Simulation summary

Compound; Case; Functional; Remark; Result
N(CH3)3 adsorbate on Al/Cu-terminated θ-phase CuAl2(101); -; r2SCAN+rVV10//rev-vdW-DF2; the same calculation in rev-vdW-DF2 missed its lab check; "adsorption energy E_ads (negative = bound) -1.25 eV; formation energy relative to CH4(g), NH3(g) and H2(g) 1.71 eV"
ZrCp(NMe2)3 adsorbed on fluorinated monoclinic ZrO2(-111), with 18.0 F per nm²; undissociated, 0.75 molecules/nm²; RPBE-D3//r2SCAN+rVV10; "not checked against measurements; the surface is metastable, as it has a lower form; a bond of the surface opens"; adsorption energy (negative if bound) -1.19 eV
H2O adsorbed on Mo(110) already carrying 2.9 (CH3)3CN adsorbates per square nanometre; slab area 1.75 × 10⁻¹⁴ cm² per cell; RPBE//rev-vdW-DF2; the same calculation in rev-vdW-DF2 missed its lab check on clean surfaces; adsorption energy E_ads (negative = bound) 0.08 eV
Ta(NtBu)(NEt2)3 adsorbed on bare In0.5Ga0.5As(110); undissociated, 0.51 molecules/nm²; r2SCAN+rVV10; "this method missed its lab check; the alloy is an ordered stand-in"; adsorption energy (negative if bound) -1.53 eV